Calculated properties

- dissociation of adsorbed CH3CO into adsorbed CH2CO and H on Ru(10-15): harmonic transition-state theory on RPBE//rev-vdW-DF2 log10 of the forward rate coefficient in s⁻¹ at 200 °C 6.3, log10 of the forward rate coefficient in s⁻¹ at 300 °C 7.4, log10 of the forward rate coefficient in s⁻¹ at 400 °C 8.1, log10 of the reverse rate constant in s⁻¹ at 300 °C, per site at unit coverages 7.2
- dissociation of adsorbed CH3CH2CH3 into adsorbed CH3CH2CH2 and H on Mo(110): harmonic transition-state theory on RPBE//rev-vdW-DF2 (remark: the reactant is unbound in this method, so this means little) log10 of the forward rate coefficient in s⁻¹ at 200 °C 2.3, log10 of the forward rate coefficient in s⁻¹ at 300 °C 3.9, log10 of the forward rate coefficient in s⁻¹ at 400 °C 5.1